First-principles data

C adatom on Co/Si-terminated CoSi(100)
functional: optB88-vdW//rev-vdW-DF2
remark: the same calculation in rev-vdW-DF2 missed its lab check; the surface itself rearranges
formation energy with CH4(g) and H2(g) as reference states: 2.52 eV

gas-phase reaction SbCl2(OSiMe3) → SbCl2 + OSiMe3
functional: ωB97M(2)//PBE0-D3(BJ)
remark: not checked against measurements
enthalpy of bond dissociation at 298 K: 384.8 kJ/mol

loss of one H atom from adsorbed AlH(CH3)2 to the Al/Ir-terminated IrAl(110) surface, leaving Al(CH3)2* and H*
functional: harmonic transition-state theory on optB88-vdW//rev-vdW-DF2
remark: the same calculation in rev-vdW-DF2 missed its lab check on barriers; a bond is so stretched that an adsorbate may be little more than its pieces; it probably has a faster way to split
log10 kf(200 °C) in s⁻¹: 10.3
log10 kf(300 °C) in s⁻¹: 10.8
log10 kf(400 °C) in s⁻¹: 11.2

zirconium (No. 194), Ni solute
functional: optB86b-vdW on r2SCAN geometries
remark: the same calculation in r2SCAN missed its lab check
activation energy for interstitial diffusion at equilibrium, referenced to the most stable site: 0.49 eV

the gas-phase reaction GaMe2(dmae) → GaMe2 + dmae, dmae: 2-dimethylaminoethoxo
functional: ωB97M(2)//PBE0-D3(BJ)
remark: not checked against measurements
enthalpy of bond dissociation at 298 K: 472.9 kJ/mol

gas-phase activation of H2O by Rh(acac)(CO) to give the oxidative-addition product RhH(acac)(OH)(CO), acac: acetylacetonate
functional: PW6B95-D3(BJ)//ωB97X-D3(BJ)
remark: the same calculation in ωB97M-V missed its lab check on transition metals' reaction enthalpies
enthalpy of reaction at 298 K: -18.2 kJ/mol

gallium substituting for a single rhodium atom 0.8 Å beneath the silicon-terminated (011) surface of RhSi in the MnP structure, lattice parameters b < a < c
functional: RPBE on rescaled rev-vdW-DF2 geometries
remark: the same calculation in rev-vdW-DF2 missed its lab check on pure metals; reference state: a whole plane shifted sideways, so it may depend on the slab's size
segregation energy ΔE_seg referenced to a like site 3.3 Å beneath the surface (negative values favour this site): -0.45 eV

amorphous mixed oxide of indium, gallium and zinc in the atomic proportions 2:1:1, O atom (bonded to 2 In and 1 Ga; 4.00 Å from the defect) at interstitial H (charge -1; as H on metal; nearest metals In at 1.9 Å, In at 1.9 Å, In at 2.9 Å, Zn at 3.3 Å and Ga at 3.4 Å)
functional: LAK on r2SCAN geometries
remark: such values missed their lab check; a learned potential made the glass; usually not the lowest form at this charge
C_Q(¹⁷O): 4.74 MHz